Simulation summary

hybrid DFT (HSE06) run on AuPd2Zn, (110)-oriented film, ~9 Å thick, outermost Au replaced by Mg (remark: doubtful) finished: work function = 4.07 eV
r2SCAN+SOC run on LaScAgGa [F-43m], (110) surface, 7.6 Å film finished: work function = 3.32 eV
hybrid DFT (HSE06) run on TiRh2Al [I4/mmm], (100) surface, 8.2 Å film finished: work function = 4.35 eV
DFT (PBEsol) run on MoNb8V2 [C2/m], (1 0 0) face, slab thickness = 22.6 Å finished: work function = 4.04 eV
HSE03+SOC run on BaIn2Ir [Cmcm], (0 0 1) face, slab thickness = 4.0 Å finished: work function = 3.26 eV
rMS-RPBEl run on CaCoNiSi2 [I-4m2], (1 0 0) face, slab thickness = 5.8 Å finished: work function = 3.79 eV
DFT (r2SCAN) run on As2Mn3O2Sr2 [I4/mmm], (1 0 0) face, slab thickness = 5.8 Å (remark: doubtful) finished: work function = 3.23 eV
SOGGA run on Co4FeGe, (100)-oriented film, roughly 15 angstroms thick, using the ordered phase's crystallographic axes, outermost cobalt atoms replaced by platinum finished: work function = 5.12 eV
DFT (r2SCAN) run on GaMg [P-6m2], (11-20) face, slab thickness = 4.7 Å finished: work function = 3.93 eV
DFT-LDA run on ZrTiSe4, sheet finished: work function = 5.57 eV
DFT (r2SCAN) run on ordered YPt2In0.5Al0.5, (10-10)-oriented film, ~8 Å thick, outermost Pt replaced by Ag finished: work function = 3.51 eV
r2SCAN+D4 run on Ag2Cu2In [R-3m], (11-20) surface, 10.1 Å film finished: work function = 4.15 eV
DFT (PBEsol) run on ordered HfVS2Te0.5Se1.5, atomically thin sheet (remark: doubtful) finished: work function = 5.26 eV
mBEEF run on Mg2Pd [I4/mcm], (1 0 0) face, slab thickness = 12.6 Å finished: work function = 3.48 eV
DFT-LDA run on Au2La3Si4 [C2/m], (1 1 0) face, slab thickness = 7.9 Å finished: work function = 3.57 eV
DFT (PBEsol) run on AuIn5Pd6 [Immm], (0 0 1) face, slab thickness = 20.5 Å finished: work function = 4.57 eV
hybrid DFT (HSE06) run on HfPd2Pt [I4/mmm], (1 0 0) face, slab thickness = 4.0 Å finished: work function = 4.39 eV
DFT (PBEsol) run on Al3NiPtRh [P4mm], (1 1 0) face, slab thickness = 4.1 Å finished: work function = 4.99 eV
hybrid DFT (HSE06) run on AuS4V2 [Imm2], (1 1 0) face, slab thickness = 15.3 Å finished: work function = 5.16 eV
SOGGA run on Co3GeNiSi [Pmn21], (1 0 0) face, slab thickness = 7.4 Å finished: work function = 4.89 eV
DFT (r2SCAN) run on AlAu3Mn2 [P4mm], (1 1 0) face, slab thickness = 9.5 Å finished: work function = 4.55 eV
r2SCAN+SOC run on Ga2Sn2Bi [P4/mbm], (100) surface, 4.3 Å film finished: work function = 4.38 eV
r2SCAN+D3(BJ)-ATM run on ordered Y2AgIn0.5Ga0.5 [R-3m], (11-20) face, slab thickness = 12.8 Å finished: work function = 3.61 eV
DFT (PBEsol) run on Li2N5Ta3 [C2/m], (1 0 0) face, slab thickness = 9.7 Å finished: work function = 3.23 eV